| formula | case | theory | remark | result |
|---|---|---|---|---|
| amorphous InGaZnO4 with 6.9 OH groups/nm² | C atom (bonded to 3 H and N; one of 4 alike) of intact adsorbed SiMe2(NMe2)2, coverage 0.86 per nm² | PBEsol ΔSCF on r²SCAN+rVV10 geometries | its lab check passed, but had no case like this; one small patch, and a learned potential made the glass; the surface is metastable, as it has a lower form; a bond of the surface opens | core-level C 1s binding energy (from the vacuum level of the adsorbate-free surface, calibrated to one measured line) 290.48 eV |
| a-SiO2 (1.4 free OH nm⁻²) | etch step (*O)2SiF2 + HF(g) → (*O)SiF3 + *OH (HF breaking the Si-O back bond, with a neighbouring group of the surface as the proton's relay; once the site has reacted with 1 HF), at the Si that starts bonded to F at 1.58, F at 1.58, O at 1.59 and O at 1.60 Å, whose 1.60 Å bond breaks, 1.45 nm² cell | HSE06-D3(BJ)//r²SCAN+rVV10 with a CCSD(T) cluster correction | not checked against measurements; one patch of a glass that a learned potential made; one site of one small amorphous model; the surface is metastable, as it has a lower form | adsorption energy before reaction (negative if bound) -0.38 eV |
| AlF* on Mo(111) | - | r²SCAN+rVV10//rev-vdW-DF2 | the same calculation in rev-vdW-DF2 missed its lab check on binding energies | harmonic free energy of adsorption at 10 Pa (200 °C) -2.52 eV; harmonic free energy of adsorption at 10 Pa (300 °C) -2.28 eV; harmonic free energy of adsorption at 10 Pa (400 °C) -2.04 eV |
| 3-hexyne adsorbed on Ru(0001), with a full layer of H in fcc hollows | coverage 0.99 per nm², intact | rev-vdW-DF2 | at best metastable, as a reacted form is lower in r2SCAN+rVV10; a bond of the surface opens | shortest bond from adsorbate C to surface Ru 2.08 Å |
| β-Si3N4(0001) with 6.0 NH2 and 6.0 NH per nm² | reaction N-SiH2(NEt2)* + H → N-SiH(NEt2)* + H2 (hydrogen abstraction by a radical; following N-H* + SiH2(NEt2)2 → N-SiH2(NEt2)* + HNEt2; the grafted Si is bonded to one NH of the surface), 1.50 nm² cell | HSE06-D3(BJ)//r²SCAN+rVV10 | not checked against measurements | reaction energy (from the separated reactants to the separated products) -0.58 eV; reaction energy (from the separated reactants to the adsorbed products, before desorption) -0.67 eV; desorption energy of the gaseous product 0.09 eV |
| gas-phase dissociative ionization e⁻ + BF3(SMe2) → BF2(SMe2)⁺ + F + 2 e⁻ | - | B2GP-PLYP-D3(BJ)//ωB97X-D3(BJ) | not checked against measurements | thermochemical threshold energy at 0 K 12.34 eV |
| mono-H-terminated Si(100)-(2×1) (one H bonded to each dimer atom) | etch step H(g) → H (on its neighbour Si), with the surface's Si-Si parted (the first reaction of H• near the Si-Si back bond of (*Si)2(*SiH)SiH), 1.18 nm² cell | rev-vdW-DF2//r²SCAN+rVV10 | not checked against measurements | reaction energy (from the separated reactants to the product) -1.11 eV |
| CHC adsorbed on the Si-terminated TaSi2(10-12) surface | - | r²SCAN+rVV10//rev-vdW-DF2 | the same calculation in rev-vdW-DF2 missed its lab check | formation energy (against CH4(g) and H2(g)) 2.39 eV |
| hydroxylated monoclinic HfO2(001), with 7.6 bridging OH per nm² | band of the antisymmetric Hf-O stretch of O bonded to three Hf (mixed with the skeletal bend at Hf bonded to seven O; the 3rd highest in wavenumber of 3 such; one mode per cell) at the reacting site after the step O-H* + HfCl4 → O-HfCl3* + HCl, 1.1 nm² cell | GGA-PBEsol | such values missed their lab check in r2SCAN+rVV10; the product may have lower forms; less sure, as it couples to atoms that were held | harmonic wavenumber 490 cm-1 |